Crystal	System	Method	Remark	Result
MoSSe-on-WSe2 heterobilayer in AbA CaC registry (Se-Mo-S with Se at the interface)	anion positions in capital letters, lowest plane first, strained to remove the lattice mismatch	r2SCAN+rVV10	not checked against measurements	relative energy with respect to AbA BcB stacking 0.65 meV per unit cell; interlayer separation measured between the facing planes of atoms 3.302 Å; electrostatic potential jump from the vacuum below to the vacuum above -721.0 mV; ω_shear (rigid layers) 15.5 1/cm; interlayer breathing frequency ωLB in the rigid-layer model 27.8 1/cm; electron transfer between the layers (positive when the upper layer gains electrons) -0.29 ×10¹² cm⁻²
0°-aligned heterobilayer with a MoS2 bottom layer, a WS2 top layer and the stacking sequence AbA CaC	anion positions in capital letters, lowest plane first, strained to remove the lattice mismatch	rev-vdW-DF2	not checked against measurements; sensitive to the choice of valence shells	relative energy with respect to AbA BcB stacking -0.99 meV per unit cell; interlayer separation measured between the facing planes of atoms 3.034 Å
bilayer of WSSe (Se-W-S from the bottom) on MoSSe (S-Mo-Se from the bottom) midway between AbA BcB and AbA CaC stacking	anion positions in capital letters, lowest plane first, strained to remove the lattice mismatch	HSE06-D3(BJ) on r2SCAN+rVV10 geometries	not checked against measurements; sensitive to the layer spacing, which this method didn't relax	relative energy with respect to AbA BcB stacking 25.11 meV per unit cell
bilayer of H-WSTe (Te-W-S from the bottom) on MoSe2 with its upper layer shifted 1/6 of the cell's long diagonal from AbA AbA stacking	sites lettered from the bottom, anions in capitals, strained to a common lattice, AbA BcB is at 1/3	r2SCAN+rVV10	not checked against measurements	relative energy with respect to AbA BcB stacking 37.81 meV per unit cell; interlayer separation measured between the facing planes of atoms 3.805 Å; electrostatic potential jump from the vacuum below to the vacuum above -1356.2 mV
stack of two identically oriented MoS2 monolayers with an interlayer registry halfway between AbA BcB and AbA CaC	registry given bottom first, anions in caps	RPA@PBEsol on r2SCAN+rVV10 geometries	not checked against measurements; sensitive to the layer spacing, which this method didn't relax	relative energy with respect to AbA BcB stacking 13.30 meV per unit cell
stack of two identically oriented WSe2 monolayers with an interlayer registry halfway between AbA BcB and AbA CaC	biaxial strain ε = -2%, site order: bottom to top, uppercase = anion	r2SCAN+rVV10	not checked against measurements	relative energy with respect to AbA BcB stacking 13.20 meV per unit cell; interlayer separation measured between the facing planes of atoms 3.419 Å
R-type MoSe2 homobilayer with AbA AbA stacking	biaxial strain ε = -2%, site order: bottom to top, uppercase = anion	r2SCAN+rVV10	not checked against measurements	relative energy with respect to AbA BcB stacking 66.22 meV per unit cell; interlayer separation measured between the facing planes of atoms 3.864 Å
R-type WS2 homobilayer with AbA AbA stacking	registry given bottom first, anions in caps	rev-vdW-DF2	not checked against measurements; sensitive to the choice of valence shells	relative energy with respect to AbA BcB stacking 68.29 meV per unit cell; interlayer separation measured between the facing planes of atoms 3.645 Å
a bilayer of MoSSe (S-Mo-Se from the bottom) on MoSe2 midway between AbA BcB and AbA CaC stacking	sites lettered from the bottom, anions in capitals, strained to a common lattice	DFT (LDA)	not checked against measurements	relative energy with respect to AbA BcB stacking 26.14 meV per unit cell; interlayer separation measured between the facing planes of atoms 3.084 Å; electrostatic potential jump from the vacuum below to the vacuum above 591.3 mV
a parallel bilayer of H-MoTe2 midway between AbA BcB and AbA CaC stacking	at -2% biaxial strain, sites lettered from the bottom, anions in capitals	optB86b-vdW	not checked against measurements; sensitive to the choice of valence shells	relative energy with respect to AbA BcB stacking 19.71 meV per unit cell; interlayer separation measured between the facing planes of atoms 3.640 Å
parallel bilayer of MoSe2 on WSe2 with its upper layer shifted 5/12 of the cell's long diagonal from AbA AbA stacking	sites lettered from the bottom, anions in capitals, strained to a common lattice, AbA BcB is at 1/3	r2SCAN+rVV10	not checked against measurements	relative energy with respect to AbA BcB stacking 8.64 meV per unit cell; interlayer separation measured between the facing planes of atoms 3.326 Å; electrostatic potential jump from the vacuum below to the vacuum above -63.5 mV
parallel bilayer of H-WTe2 on H-MoTe2 midway between AbA BcB and AbA CaC stacking	anion positions in capital letters, lowest plane first, strained to remove the lattice mismatch	optB86b-vdW	not checked against measurements; sensitive to the choice of valence shells	relative energy with respect to AbA BcB stacking 20.37 meV per unit cell; interlayer separation measured between the facing planes of atoms 3.605 Å